DFT results

| Crystal | Symmetry | Method | Result |
|---|---|---|---|
| C3Cr2Nb2 | C2/m | PBEsol | ω_ln 31.5 meV; λ_L (clean limit) 68 nm; superconducting coherence length in the clean limit 378 nm; λ⟨ω²⟩ 776 meV² |
| Ni3Sb | Pmmn | PBEsol | ω_ln 16.8 meV; λ⟨ω²⟩ 74 meV² |
| CaCoNiSi2 | I-4m2 | PBEsol | ω_ln 24.0 meV; λ⟨ω²⟩ 203 meV² |